We ran TASK on HfLu2MgO6 (space group R-3) (remark: doubtful) and found that its mh* (harmonic average over directions) is 3.535 m₀.

We ran PET-OMat-S (machine-learned potential) on In2MgGeN4 (space group I-42m) and found that its E_form is -0.27 eV per atom.

When AgRhMo2 (space group Pmmm) is calculated with PET-OMat-S (machine-learned potential), the K0 is 190 GPa.

We ran SevenNet-l3i5 (machine-learned potential) on Ni3La2Ge (space group P-6m2) (remark: without LO-TO splitting) and found that its highest optical phonon frequency at Γ is 216 cm^-1.